SSeSi, 2D sheet by DFT (PBE) (remark: doubtful) -> ionisation energy 6.0 eV
N3TiZr2 (space group P-3m1), W incorporated on the Ti sublattice, site fraction 1/4 by DFT (PBEsol) -> lattice constant a 3.156 Å, lattice parameter c 7.655 Å, doped-site bond distance d_avg, averaged over the 6 nearest neighbours 2.186 Å, change in average atomic volume 0.125 %
LiAgSnSbAs (space group Pmm2) by r2SCAN meta-GGA -> electronic density of states near the Fermi level (within about 0.4 eV) 0.195 states/eV per atom
ordered YSc0.5Ga0.5N2 (space group R3m), neutral Y vacancy (site 1 of 2), supercell of 32 atoms by DFT (PBEsol) -> mean radial shift ⟨Δr⟩ of the defect's first neighbours (negative if inward) 0.146 Å, displacement d_max of the most displaced host atom 0.155 Å
osbornite (NTi), (001) facet, film 10.6 angstroms in thickness by DFT (PBEsol) -> vacuum work function 3.0 eV [measured: NTi (Fm-3m): work function 3.75 eV]
BaMg2Si3Zn2 (space group P-4m2), neutral Zn vacancy, supercell of 32 atoms by DFT (PBEsol) -> electronic density of states near the Fermi level (within about 0.4 eV) 0.239 states/eV per atom
Sr3Mg3N4 (space group P2/m), neutral H interstitial, 30-atom cell, from the pure elements by PET-OMat-S (machine-learned potential) -> defect formation energy -0.7 eV
ordered Cs0.5K0.5(110) surface (space group P4/mmm), film 12.2 angstroms in thickness by DFT (PBEsol) -> vacuum work function 2.2 eV